Crystal, Symmetry, Case, Method, Result
NbIrTi6Sr16O32, No. 1, -, r2SCANh, cell volume per atom 14 Å³/atom
holmium monosilicate, No. 14, -, DFT-r2SCAN, formation energy -3.7 eV per atom
TiLaSbO6, No. 10, -, DFT-r2SCAN, cell volume per atom 14 Å³/atom
AgCa, No. 63, "(0 1 0) surface, sites: 2", "RPA, on RPBE's structures", E_ads^RPA(CO) -0.21 eV
SnCsTe2, No. 140, -, r2SCAN+rVV10, cell volume per atom 39 Å³/atom
Al3CuP2Se2, No. 115, -, r2SCAN+rVV10, calculated Eg 1.2 eV
ThRh2As, P21/c, (10-1) surface, DFT-r2SCAN, non-dissociative CH4 adsorption energy with the r2SCAN functional -0.24 eV
Hf6Ra2N9, No. 2, -, DFT-r2SCAN, density 10.59 g/cc; decomposition energy ΔEd (compound minus competing phases) -13 meV/atom; cohesive energy per atom 6.65 eV per atom; electronic DOS g(EF) 0.21 per eV per atom